DFT results

Within r2SCAN with the gap of HSE06, with independent particles, tin tantalum oxide (Sn₂Ta₂O₇) in P2₁, #4 is found to have a film's extinction coefficient k at 193 nm of 1.45 and a film's refractive index n at 193 nm of 2.89. Within a thermal average over PBEsol's bands (fitted to HSE06's), GaVO4 in Cmcm (carriers: holes) is found to have a holes' conductivity mass on HSE06's bands of 1.808 mₑ. the Dy-Ir-Ag compound Dy₂IrAg in P2₁/m, #11 (spin-unpolarized) was studied in DFT-r2SCAN, where its density equals 11.56 g/cm³ and its states at Fermi level equals 0.697 per eV per atom. tin niobium oxide (SnNbO₄) in Cm, #8 was studied in r2SCAN+rVV10, where its density equals 5.81 g/cm³, its energy above competing phases equals 108 meV/atom and its cohesive energy equals 5.96 eV/atom. Within r2SCAN+rVV10, cesium bismuth antimonide (Cs₃Bi₂Sb₅) in P4₁, #76 is found to have a density of 5.10 g/cm³ and a cohesive energy of 2.50 eV/atom. the (101̄2) Sc₂B₂S surface in P6̄m2, #187 was studied in DFT-r2SCAN, where its surface energy equals 1.52 J/m2. Within DFT-r2SCAN, the W-Re-Ir compound W₂Re₄Ir in Cmcm, #63 is found to have a shear modulus of 127 GPa and a Young's modulus of 340 GPa. Ni2In2GaSnO8 in Cm was studied in DFT-r2SCAN (remark: the magnetic order is undecided), where its magnetic moment equals 0.26 μB/atom.